According to revPBE, Sr2ZnTeO6 in Fm-3m has a harmonic average of the effective mass of holes over crystal directions of 1.105 m0. According to DFT (PBEsol), Y4O3S3 in Pm (remark: doubtful) has a harmonic average of the effective mass of holes over crystal directions of 1.234 m0. According to DFT-LDA, Cd4S2TeSe in Pm (remark: doubtful: the gap is so narrow that the bands may be inverted) has a harmonic average of the effective mass of holes over crystal directions of 0.122 m0. At the WC level, GaVC2 in P63mc shows a harmonic average of the effective mass of holes over crystal directions of 0.778 m0.